Calculations on BiScS3 (R3c) with r²SCAN yield a calculated direct gap Eg^dir of 1.92 eV and a calculated band-gap energy (incl. SOC) of 1.23 eV.

Calculations on NaTbO2 (I4_1/amd) with r²SCAN (remark: 4f levels left out) yield a calculated direct gap Eg^dir of 4.74 eV.

Calculations on Ag2PdP2O7 (C2/c) with r²SCAN yield a calculated direct gap Eg^dir of 1.65 eV.

With r²SCAN+U, we obtain for inverse weberite MnFeF5·2H2O a calculated direct gap Eg^dir of 1.59 eV.

Calculations on CoZr6Cl15 (Im-3m) with r²SCAN yield a calculated direct gap Eg^dir of 1.34 eV.

Experiment gives Cs2SnI2Cl2 (I4/mmm) an optical gap of 2.62 eV (powder, diffuse reflectance) and a band gap of 2.62 eV. Calculations on Ruddlesden–Popper Cs2SnI2Cl2 with r²SCAN+rVV10 yield a calculated direct gap Eg^dir of 1.63 eV and a calculated band-gap energy (incl. SOC) of 1.46 eV.

With r²SCAN+U, we obtain for RbFe(SeO3)(SeO4) (R-3m) a calculated direct gap Eg^dir of 2.65 eV.

With r²SCAN+rVV10, we obtain for BaSr4Te5 (I4/mmm) a calculated direct gap Eg^dir of 1.99 eV and a calculated band-gap energy (incl. SOC) of 1.69 eV.

With r²SCAN+rVV10, we obtain for RbCu2I3 (Cmcm) a calculated direct gap Eg^dir of 2.65 eV and a calculated band-gap energy (incl. SOC) of 2.55 eV.

Experiment gives Ca3Al2Ge3O12 (Ia-3d) an optical gap of 6.0 eV (garnet, approximate, absorption edge near 210 nm, diffuse reflectance). With r²SCAN, we obtain for Ca3Al2Ge3O12 (Ia-3d) a calculated direct gap Eg^dir of 4.51 eV.

With r²SCAN, we obtain for natisite-type lithium titanium silicate a calculated direct gap Eg^dir of 4.12 eV.

Calculations on SmZnPO (R-3m) with r²SCAN (remark: 4f levels left out) yield a calculated direct gap Eg^dir of 1.69 eV.

Calculations on Ca3Hf2ZrN6 (C2/m) with r²SCAN yield a calculated direct gap Eg^dir of 1.59 eV and a calculated band-gap energy (incl. SOC) of 0.82 eV.

Calculations on Rh2UO6 (P4_2/mnm) with r²SCAN yield a calculated direct gap Eg^dir of 0.72 eV and a calculated band-gap energy (incl. SOC) of 0.50 eV.

With r²SCAN+rVV10, we obtain for Ba5Se4S (Immm) a calculated direct gap Eg^dir of 2.39 eV.

Calculations on rhodonite (CaMn4Si5O15) with r²SCAN+U yield a calculated direct gap Eg^dir of 3.48 eV.

With r²SCAN, we obtain for ScSnNbO6 (P4_2nm) a calculated direct gap Eg^dir of 2.67 eV and a calculated band-gap energy (incl. SOC) of 2.68 eV.

With r²SCAN, we obtain for barium hexafluorogermanate (R-3m) a calculated direct gap Eg^dir of 7.07 eV.

Calculations on K2PtSe2 (Immm) with r²SCAN+rVV10 yield a calculated direct gap Eg^dir of 1.82 eV and a calculated band-gap energy (incl. SOC) of 1.18 eV.

With r²SCAN, we obtain for barium hydroxybromide (Pnma) a calculated direct gap Eg^dir of 5.06 eV.

Calculations on Cd5OS4 (I-4m2) with r²SCAN yield a calculated direct gap Eg^dir of 1.17 eV.

With r²SCAN, we obtain for Ba2Ta2O7 (Cmcm) a calculated direct gap Eg^dir of 3.46 eV and a calculated band-gap energy (incl. SOC) of 3.38 eV.

Calculations on cubic KY3F10 with r²SCAN yield a calculated direct gap Eg^dir of 7.64 eV.

With r²SCAN+U, we obtain for MnFe3O5 (Cmcm) a calculated direct gap Eg^dir of 1.26 eV.